Computed values

[DFT (r2SCAN)] zirconium iridium boride (ZrIrB) (Pnma, no. 62): net magnetization = 0.0 μB per atom
[G0W0 with spin-orbit coupling] LuOCl (P4/nmm, no. 129): computed VBM–CBM gap = 7.1 eV
[DFT (r2SCAN)] SrS2 (I4/mcm): mass per unit volume = 3.49 g/cc, energy relative to competing phases = 22 meV/atom, cohesive energy = 4.19 eV per atom
[PBEsol+DMFT at 600 K] Ca4VO5 (R-3m), double counting: following, kelvin: 600: magnetic-ion contribution to the states at the poorer edge of the DMFT gap (0 if there is no gap or a wide band sets it) = 59 %